Calculated properties

* Ti(N(CH3)2)4 adsorbed on Si-terminated C54-TiSi2(111): detailed balance with unit sticking on r2SCAN+rVV10//rev-vdW-DF2 (remark: the same calculation in rev-vdW-DF2 missed its lab check on binding energies) log10 of the desorption rate constant in s⁻¹ at 200 °C 2.3, log10 of the desorption rate constant in s⁻¹ at 300 °C 5.8, log10 of the desorption rate constant in s⁻¹ at 400 °C 8.2
* SiF₃CH₃ adsorbed on the (110) facet of tetragonal-phase MoSi₂ terminated by molybdenum and silicon: detailed balance with unit sticking on optB88-vdW//rev-vdW-DF2 (remark: the same calculation in rev-vdW-DF2 missed its lab check on binding energies) log10 of the desorption rate constant in s⁻¹ at 200 °C 11.1, log10 of the desorption rate constant in s⁻¹ at 300 °C 11.8, log10 of the desorption rate constant in s⁻¹ at 400 °C 12.3
* WCl₅ on W(110): detailed balance with unit sticking on RPBE//rev-vdW-DF2 (remark: the same calculation in rev-vdW-DF2 missed its lab check on binding energies; some starts fell apart, so it may be short-lived) log10 of the desorption rate constant in s⁻¹ at 200 °C -19.3, log10 of the desorption rate constant in s⁻¹ at 300 °C -12.8, log10 of the desorption rate constant in s⁻¹ at 400 °C -8.3
* H₂O adsorbate on Al-terminated γ-TiAl (110): detailed balance with unit sticking on rev-vdW-DF2 (remark: this method missed its lab check on binding energies) log10 of the desorption rate constant in s⁻¹ at 200 °C 9.5, log10 of the desorption rate constant in s⁻¹ at 300 °C 10.3, log10 of the desorption rate constant in s⁻¹ at 400 °C 10.9